Calculated properties

Compound	Case	Theory	Remark	Result
amorphous 1:1:4 indium-gallium-zinc oxide	O atom (of a hydroxyl; neighbours Ga at 1.88 Å (which has 4 O), Zn at 2.05 Å (5 O), Zn at 2.24 Å (5 O); H at 1.010 Å; 1.01 Å from the defect) at interstitial H (charge +1; as a hydroxyl; nearest metals Zn at 2.3 Å, Ga at 2.4 Å, Ga at 2.7 Å, Zn at 2.8 Å and Zn at 3.2 Å)	r²SCAN with a full core hole	such values missed their lab check; a learned potential made the glass; includes a lasting rearrangement of the glass	shift in the O K-edge absorption threshold with respect to the same atom without the defect 1.78 eV; E_centroid(with defect) − E_centroid(without defect) for the same atom's O K-edge absorption 1.07 eV
amorphous 1:3:6 indium-gallium-zinc oxide	O atom (neighbours Ga at 1.83 Å (which has 4 O), Zn at 2.05 Å (4 O), Zn at 2.20 Å (4 O), In at 2.24 Å (5 O); 3.28 Å from the defect) at an O vacancy (charge +2; the missing O was bonded to 1 Ga and 3 Zn; nearest metals Zn at 2.1 Å, Zn at 2.4 Å, Ga at 2.5 Å, Ga at 2.9 Å and Zn at 3.2 Å)	r²SCAN with a full core hole	such values missed their lab check; a learned potential made the glass; the structure isn't a minimum in HSE06; includes a lasting rearrangement of the glass	shift in the O K-edge absorption threshold with respect to the same atom without the defect 0.15 eV; E_centroid(with defect) − E_centroid(without defect) for the same atom's O K-edge absorption -0.04 eV
InGaZnO4 (amorphous, low density, 4.75 g/cm³)	O atom (neighbours Zn at 1.83 Å (which has 3 O), Ga at 1.88 Å (4 O), In at 2.08 Å (4 O); 3.21 Å from the defect) at an O vacancy (charge +2; the missing O was bonded to 2 In and 1 Zn; nearest metals Zn at 2.4 Å, Zn at 2.8 Å, In at 2.9 Å, Ga at 3.9 Å and Zn at 4.0 Å)	r²SCAN with a full core hole	such values missed their lab check; a learned potential made the glass; includes a lasting rearrangement of the glass	shift in the O K-edge absorption threshold with respect to the same atom without the defect -0.04 eV; E_centroid(with defect) − E_centroid(without defect) for the same atom's O K-edge absorption 0.10 eV
amorphous In-Zn oxide (In:Zn = 1:3)	O atom (of a hydroxyl; neighbours Zn at 2.05 Å (which has 4 O), Zn at 2.06 Å (4 O), Zn at 2.08 Å (5 O); H at 0.985 Å; 0.98 Å from the defect) at interstitial H (charge +1; as a hydroxyl; nearest metals Zn at 2.5 Å, Zn at 2.5 Å, Zn at 2.6 Å, Zn at 2.6 Å and Zn at 2.6 Å)	r²SCAN with half a core hole	such values missed their lab check; a learned potential made the glass; includes a lasting rearrangement of the glass	shift in the O K-edge absorption threshold with respect to the same atom without the defect 1.66 eV; E_centroid(with defect) − E_centroid(without defect) for the same atom's O K-edge absorption 1.39 eV
amorphous 1:1:2 indium-gallium-zinc oxide	O atom (neighbours Zn at 1.97 Å (which has 4 O), Zn at 2.01 Å (3 O), Zn at 2.03 Å (4 O), In at 2.17 Å (6 O); 3.1 Å from the defect) at an O vacancy (charge 0; the missing O was bonded to 1 Ga and 2 Zn; nearest metals Ga at 1.5 Å, Zn at 1.6 Å, Zn at 2.0 Å, Zn at 3.5 Å and Zn at 3.6 Å)	r²SCAN with half a core hole	such values missed their lab check; a learned potential made the glass	shift in the O K-edge absorption threshold with respect to the same atom without the defect -0.48 eV; E_centroid(with defect) − E_centroid(without defect) for the same atom's O K-edge absorption -0.03 eV
amorphous indium gallium oxide with an atomic In:Ga ratio of 3:1	O atom (neighbours Ga at 2.01 Å (which has 5 O), In at 2.18 Å (6 O), In at 2.18 Å (5 O), In at 2.19 Å (6 O); 3.07 Å from the defect) at an O vacancy (charge +2; the missing O was bonded to 3 In and 1 Ga; nearest metals Ga at 1.9 Å, In at 2.3 Å, In at 2.5 Å, In at 2.5 Å and In at 3.4 Å)	r²SCAN with half a core hole	such values missed their lab check; a learned potential made the glass; includes a lasting rearrangement of the glass	shift in the O K-edge absorption threshold with respect to the same atom without the defect -0.24 eV; E_centroid(with defect) − E_centroid(without defect) for the same atom's O K-edge absorption 0.35 eV
amorphous 4:2:3 indium-gallium-zinc oxide	O atom (neighbours In at 2.11 Å (which has 5 O), In at 2.14 Å (6 O), In at 2.18 Å (5 O); 2.56 Å from the defect) at an O vacancy (charge +2; the missing O was bonded to 1 In, 2 Ga and 1 Zn; nearest metals In at 2.2 Å, Ga at 2.2 Å, Ga at 2.4 Å, Zn at 3.1 Å and Ga at 3.2 Å)	r²SCAN with a full core hole	such values missed their lab check; a learned potential made the glass; the structure isn't a minimum in HSE06	shift in the O K-edge absorption threshold with respect to the same atom without the defect -0.15 eV; E_centroid(with defect) − E_centroid(without defect) for the same atom's O K-edge absorption -0.10 eV
amorphous Ga2O3	O atom (neighbours Ga at 1.87 Å (which has 4 O), Ga at 1.89 Å (4 O), Ga at 1.90 Å (5 O); 2.65 Å from the defect) at an O vacancy (charge 0; the missing O was bonded to 3 Ga; nearest metals Ga at 1.5 Å, Ga at 1.6 Å, Ga at 2.5 Å, Ga at 3.3 Å and Ga at 3.3 Å)	r²SCAN with a full core hole	such values missed their lab check; a learned potential made the glass	shift in the O K-edge absorption threshold with respect to the same atom without the defect 0.11 eV; E_centroid(with defect) − E_centroid(without defect) for the same atom's O K-edge absorption -0.10 eV
amorphous In-Ga-Zn oxide (In:Ga:Zn = 10:1:1)	O atom (neighbours In at 2.15 Å (which has 6 O), In at 2.22 Å (6 O), In at 2.26 Å (6 O), In at 2.34 Å (5 O); 3.87 Å from the defect) at an O vacancy (charge +2; the missing O was bonded to 3 In and 1 Zn; nearest metals In at 2.5 Å, In at 2.5 Å, In at 2.6 Å, Zn at 2.7 Å and In at 3.3 Å)	r²SCAN with a full core hole	such values missed their lab check; a learned potential made the glass	shift in the O K-edge absorption threshold with respect to the same atom without the defect 0.06 eV; E_centroid(with defect) − E_centroid(without defect) for the same atom's O K-edge absorption -0.01 eV
amorphous 1:2:1 indium-gallium-zinc oxide	O atom (of those within 4 Å) whose 1s level changes most at an O vacancy (charge 0)	r²SCAN with a full core hole	such values missed their lab check; a learned potential made the glass; some sites include a lasting rearrangement of the glass	site-averaged O K-edge onset shift ΔE_onset (16 sites, relative to the same atom in the defect-free cell) -0.23 eV; O K-edge absorption onset shift relative to the same atom without the defect, minimum over 16 sites -0.77 eV; ΔE_onset (O K-edge XAS, same atom with defect minus without, max over 16 sites) 0.25 eV; 1σ(ΔE_onset) for O K-edge absorption over 16 sites 0.28 eV; O K-edge XAS onset shift vs. the same atom without the defect (mean of the 4 sites with 2 Ga and 1 Zn nearest neighbors) -0.13 eV; shift of the onset of the O K-edge absorption (relative to the same atom without the defect, mean over the 4 sites where it's bonded to 1 In, 1 Ga and 1 Zn) -0.43 eV
amorphous 3:1:2 indium-gallium-zinc oxide	O atom (of a hydroxyl; neighbours In at 2.32 Å (which has 6 O), In at 2.34 Å (6 O), In at 2.36 Å (6 O); H at 0.972 Å; 0.97 Å from the defect) at interstitial H (charge +1; as a hydroxyl; nearest metals In at 2.6 Å, In at 2.6 Å, In at 2.7 Å, In at 3.1 Å and In at 3.3 Å)	r²SCAN with a full core hole	such values missed their lab check; a learned potential made the glass	shift in the O K-edge absorption threshold with respect to the same atom without the defect 2.30 eV; E_centroid(with defect) − E_centroid(without defect) for the same atom's O K-edge absorption 0.81 eV
amorphous 2:1:1 indium-gallium-zinc oxide	O atom (neighbours Zn at 1.95 Å (which has 4 O), Zn at 2.01 Å (4 O), In at 2.04 Å (4 O), Zn at 2.34 Å (5 O); 3.06 Å from the defect) at an O vacancy (charge 0; the missing O was bonded to 3 In and 1 Zn; nearest metals Zn at 1.7 Å, In at 2.1 Å, In at 2.1 Å, In at 2.6 Å and In at 3.5 Å)	r²SCAN with half a core hole	such values missed their lab check; a learned potential made the glass	shift in the O K-edge absorption threshold with respect to the same atom without the defect -0.13 eV; E_centroid(with defect) − E_centroid(without defect) for the same atom's O K-edge absorption 0.02 eV